DFT results

Within transition-state theory on rev-vdW-DF2//r2SCAN+rVV10, tetrakis(dimethylamido)hafnium adsorbed on a full inhibitor layer of bis(dimethylamino)dimethylsilane (bound by SiMe2(NMe2)2 → SiC4H12N* + C2H6N*; 1.1 per nm²) on bare TiN(100) surface (1.78 nm² slab cell, gas phase at 10 Pa) (remark: not checked against measurements; with estimated vibrations) is found to have a log10 of the equilibrium fractional coverage by the intact molecule at 250 °C, ignoring reactions of -9.5.

Within transition-state theory on optB88-vdW//r2SCAN+rVV10, tetrakis(dimethylamido)molybdenum adsorbed on a full inhibitor layer of acetic acid (bound by AcOH + OH* → C2H3O2* + H2O; 3.4 per nm²), less one molecule per cell, on a-SiO2 with a surface OH coverage of 4.1 per nm² (1.45 nm² slab cell, gas phase at 10 Pa) (remark: not checked against measurements; one patch of a glass that a learned potential made; the slab has a lower form; with estimated vibrations) is found to have a log10 of the equilibrium fractional coverage by the intact molecule at 250 °C, ignoring reactions of -9.4.

MoCl5 adsorbed on a full inhibitor layer of acetic acid (bound by AcOH + OH* → C2H3O2* + H2O; 5.4 per nm²) on a-Al2O3 with a surface OH coverage of 7.2 per nm² (1.11 nm² slab cell, gas phase at 10 Pa) was studied in transition-state theory on rev-vdW-DF2//r2SCAN+rVV10 (remark: not checked against measurements; one patch of a glass that a learned potential made; the reference layer relaxed to a lower form; the slab has a lower form; with estimated vibrations), where its log10 of the equilibrium fractional coverage by the intact molecule at 400 °C, ignoring reactions equals -9.0.

Bis(ethylcyclopentadienyl)ruthenium adsorbed on a full inhibitor layer of acetic acid (bound by AcOH → C2H3O* + O* + ½ H2; 3.9 per nm²) on bare Mo(110) (1.54 nm² cell, gas at 10 Pa) was studied in transition-state theory on r2SCAN+rVV10 (remark: not checked against measurements; with estimated vibrations), where its log10 of the equilibrium fractional coverage by the intact molecule at 250 °C, ignoring reactions equals -5.2.